bixbyite In₂O₃ in Ia3̄, substitutional chromium impurity at the indium site (Cr_In), C2-symmetric In site, charge +1, 2 unpaired electrons, no free-carrier scattering
functional: HSE06 (partly with r2SCAN force constants) + T-matrix and Boltzmann transport
remark: the same calculation in r2SCAN missed its lab check on dopants that give free carriers; the defect's scattering is probably a little low; leaves out scattering by the defect's spin or reorientation
κ_ph (T = 300 K, n_def = 1 × 10¹⁷ cm⁻³): 12.8 W m-1 K-1
lattice thermal conductivity at 300 K for a defect concentration of 1 × 10¹⁸ cm⁻³: 12.7 W m-1 K-1
300 K lattice thermal conductivity at a defect density of 1E19 cm-3: 12.7 W m-1 K-1
κ_latt(300 K) at a defect concentration of 1×10²⁰ cm⁻³: 12.0 W m-1 K-1
κ_lat(300 K) at a defect concentration of 1×10²¹ cm⁻³: 8.99 W m-1 K-1

clean w-ZnO(101̄0), ligand transfer O* + COCl2 → O-COCl* + Cl*, which hands Cl to a top Zn atom (originally bonded to 3 O), 1.34 nm² cell
functional: transition-state theory on ωB97M-V//r2SCAN+rVV10
remark: not checked against measurements
log10(k/s⁻¹) from the adsorbed state at 150 °C: 10.9
log10(k/s⁻¹) from the adsorbed state at 250 °C: 11.1
log10(k/s⁻¹) from the adsorbed state at 350 °C: 11.2

Cl segregant at the N-terminated Cu(111)/WC-type TaN(0001) coincidence interface, one solute atom per 0.66 nm², matched at 4:3 surface cells, rotated by 30°, TaN strained by -0.6% and -0.6%
functional: PBEsol
remark: the same calculation in r2SCAN missed its lab check; an idealized interface, with no sites tried inside the TaN; the fracture surfaces are metastable
Rice-Wang embrittlement energy per solute atom, signed negative for embrittlers and positive for cohesion enhancers, solute ending up on the TaN fracture surface: -4.79 eV

interstitial H near the interface of pseudomorphic Al0.25Ga0.75N on GaN(0001), 5.0 Å into the Al0.25Ga0.75N from interface 1, the Ga face, (0001), of GaN against Al0.25Ga0.75N, bonded to 1 N at charge +1, bonded to 1 Al + 2 Ga at charge -1
functional: HSE06
remark: one site in one model; this method missed its lab check
U_eff = E(q+1) + E(q−1) − 2E(q) at q = 0: -1.61 eV

Dy₂O₃ in Ia3̄, substitutional sulfur impurity at the oxygen site (S_O)
functional: r2SCAN
nearest-neighbour distance d_NN of S (neighbour: O), charge +6: 1.53 Å
S displacement from the ideal lattice site, charge state +6: 2.40 Å
nearest-neighbour distance d_NN of S (neighbour: O), charge +4: 1.63 Å
S displacement from the ideal lattice site, charge state +4: 2.20 Å
nearest-neighbour distance d_NN of S (neighbour: O), charge +2: 1.72 Å
S displacement from the ideal lattice site, charge state +2: 1.33 Å

MoP in P6̄m2, free-standing 2.39 nm thick (0001) film, 15 atomic layers, both faces Mo-terminated
functional: r2SCAN
remark: this method missed its lab check on elements' work functions
work function Φ: 4.12 eV

step in which adsorbed C₂H₅ and adsorbed O react to give adsorbed CH₃CH and adsorbed OH on Co(0001)
functional: optB88-vdW//rev-vdW-DF2
remark: the same calculation in rev-vdW-DF2 missed its lab check
E_act vs. separately adsorbed reactants: 1.19 eV

zb-Al₀.₆₇Sc₀.₃₃N:In with In on 8.33% of cation sites, stress-free, one quasi-random Al28Sc16In4N48 cell
functional: r2SCAN
remark: not checked against measurements
energy difference from the wurtzite phase, E − E_wurtzite: 93.6 meV per formula unit

gaseous SbF4, name: antimony tetrafluoride
functional: CCSD(T)//ωB97X-D3(BJ)
remark: not checked against measurements
IE_v: 11.17 eV
adiabatic ionization energy: 9.62 eV
EA_vert: 3.63 eV
EA_ad: 4.64 eV
anion vertical electron detachment energy (VEDE): 5.40 eV

GaN, gallium-on-nitrogen antisite (Ga_N), charge 0, spin 1, about C3v symmetry, nucleus: Ga with 3 N at 1.92 to 1.94 Å and 1 Ga at 2.30 Å, 2.3 Å from the atom with the most spin, mean of 3 alike
functional: PBEsol on HSE06 geometries
⁶⁹Ga quadrupolar coupling constant C_Q: 18.2 MHz
∫(ρ↑ − ρ↓) dV over the atom's Voronoi cell: 0.178 electrons

methyl-functionalized amorphous SiO₂ (model of SiOCH) with 2.8 Si-CH₃/nm² and 1.4 OH/nm², H2 adsorbed on a full inhibitor layer of hexafluoroacetylacetone (enol) (bound by Hhfac + OH* → C5HO2F6* + H2O; 0.7 per nm²), 1.45 nm² cell
functional: optB88-vdW//r2SCAN+rVV10
remark: r2SCAN+rVV10 missed its lab check on layers' densities and losses; one patch of a glass that a learned potential made; the slab may have a lower form
adsorption energy of the intact molecule, negative when bound: -0.08 eV

GaAs, silicon-vacancy pair (Si_Ga–V_As), net spin 1 μB at charge +1 and 0 μB at charge 0
functional: HSE06
remark: one charge is never the lowest (negative U); such values missed their lab check
structural relaxation energy of the q = +1 state from the atomic positions of the q = 0 state: 0.24 eV
electron–phonon coupling strength (Huang–Rhys factor) in charge state +1, from the geometry of charge state 0: 15
accepting-mode phonon energy ħΩ for charge state +1, along the +1/0 configuration coordinate: 16 meV
structural relaxation energy of the q = 0 state from the atomic positions of the q = +1 state: 0.31 eV
electron–phonon coupling strength (Huang–Rhys factor) in charge state 0, from the geometry of charge state +1: 16
accepting-mode phonon energy ħΩ for charge state 0, along the +1/0 configuration coordinate: 19 meV

hydroxylated α-Al₂O₃(0001) surface with 15.3 bridging OH groups per nm², surface O atom (bonded to 2 Al, and to Si of the adsorbate; accepting an H bond from O; 0.2 Å above the adsorbate-free surface's top heavy atom) beside the adsorbed product of the step O-SiMe2(NMe2)* + H2O → O-SiMe2(OH)* + HNMe2 (earlier: SiMe2(NMe2)2 binds at O-H and loses NMe2 as HNMe2), coverage 0.73 per nm²
functional: r2SCAN on r2SCAN+rVV10 geometries
remark: the product may have lower forms
Bader atomic charge q(O) in the electronic ground state: -1.64 e
Bader charge on O in the core-hole state, including the charge of the hole: -0.94 e

Y + Tl system (two neutral atoms in free space), lowest electronic state found, classical scattering by the repulsive part of the potential, by centre-of-mass energy
functional: scalar-relativistic PBE0
remark: not checked against measurements
transport cross-section σ_tr at E = 100 eV: 5.64 Å²
transport cross-section σ_tr at E = 300 eV: 3.56 Å²
transport cross-section σ_tr at E = 1000 eV: 2.03 Å²
transport cross-section σ_tr at E = 3000 eV: 1.12 Å²

Ruddlesden-Popper Ca2HfO4, (001) film at 0% biaxial strain, space group Pbca
functional: PBEsol
remark: not checked against measurements
lowest optical phonon frequency at q = 0 (28-atom cell, no non-analytic correction): 66 1/cm
maximum optical phonon frequency at Γ (28-atom cell, LO–TO splitting neglected): 757 1/cm

clean (110) surface of tungsten, reaction [C4H12NSi]* + MoCp2H2 → H* + [C4H12NSi]MoH(C5H5)2* (MoCp2H2 = bis(cyclopentadienyl)dihydridomolybdenum) at a full inhibitor layer of bis(dimethylamino)dimethylsilane (bound by SiMe2(NMe2)2 → SiC4H12N* + C2H6N*; 1.3 per nm²), 1.48 nm² cell
functional: optB88-vdW//r2SCAN+rVV10
remark: not checked against measurements; from a constrained structure, not a true saddle
transition-state level, with the zero of energy at the separated reactants: 2.27 eV
E_TS − E_IS, with the adsorbed state as initial state (IS): 3.08 eV